| formula | space group | theory | remark | bulk-to-shear modulus ratio | longitudinal speed of sound [km s⁻¹] | transverse sound velocity [km s⁻¹] | average speed of sound [km s⁻¹] | θ_Debye [K] | κL,min [W m⁻¹ K⁻¹] |
|---|---|---|---|---|---|---|---|---|---|
| BaCoNiAs2 | I-4m2 | DFT (r2SCAN) | metallic, and in good metals electrons carry most of the heat | 1.90 | 4.28 | 2.38 | 2.65 | 291 | 0.68 |
| La3Pd4Ge2Si2 | Immm | DFT (r2SCAN) | metallic, and in good metals electrons carry most of the heat | 3.06 | 4.48 | 2.14 | 2.40 | 259 | 0.64 |
| orthorhombic HfNb2Sb | Cmcm, no. 63 | DFT (r2SCAN) | metallic, and in good metals electrons carry most of the heat | 3.28 | 4.62 | 2.15 | 2.42 | 265 | 0.67 |
| rhombohedral Sr3Bi2Te2S4 | R-3m, no. 166 | r2SCAN+rVV10 | - | 1.62 | 3.56 | 2.07 | 2.30 | 221 | 0.45 |
| tetragonal Y2PdPt3Ga4 | P-4m2, no. 115 | DFT (r2SCAN) | metallic, and in good metals electrons carry most of the heat | 5.64 | 4.01 | 1.52 | 1.72 | 195 | 0.56 |
| tetragonal Ba2Cu3AgSb4 | P-4m2, no. 115 | r2SCAN+rVV10 | metallic, and in good metals electrons carry most of the heat | 2.22 | 3.79 | 2.01 | 2.25 | 232 | 0.52 |
| rhombohedral Ni3In2Te2 | R-3m, no. 166 | DFT (r2SCAN) | metallic, and in good metals electrons carry most of the heat | 2.18 | 3.67 | 1.96 | 2.19 | 243 | 0.59 |
| hexagonal KCuSe | P6_3/mmc, no. 194 | DFT (r2SCAN) | - | 1.58 | 4.21 | 2.46 | 2.73 | 282 | 0.61 |
| orthorhombic Ba2LaAlS5 | Cmc2_1, no. 36 | r2SCAN+rVV10 | - | 2.00 | 4.26 | 2.33 | 2.60 | 258 | 0.55 |
| hexagonal ErCuSi | P6_3/mmc, no. 194 | DFT (r2SCAN) | metallic, and in good metals electrons carry most of the heat | 1.62 | 4.90 | 2.85 | 3.16 | 359 | 0.86 |
| orthorhombic BaTm2ZnO5 | Pnma, no. 62 | DFT (r2SCAN) | - | 1.97 | 5.36 | 2.95 | 3.29 | 413 | 1.1 |
| titanite-type CaSi2O5 | - | DFT (r2SCAN) | - | 2.37 | 8.82 | 4.58 | 5.13 | 708 | 2.2 |